First-principles data

PBEsol on HSE06 geometries run on zinc-blende GaAs (F-43m), Mg on Ga's site next to a vacancy of As, charge +1, spin 1/2, about C3v symmetry, nucleus: As with 4 Ga at 2.45 to 2.46 Å, 6.03 Å from the atom with the most spin, mean of 6 alike (remark: this charge is never the stable one; not fully relaxed; the isotropic part lacks core polarization; in a test radical the isotropic part was over 25% off the all-electron value) finished: A_iso(⁷⁵As) = 17.2 MHz, ⁷⁵As dipolar hyperfine coupling A_dip (A∥ = A_iso + 2A_dip) = 1.38 MHz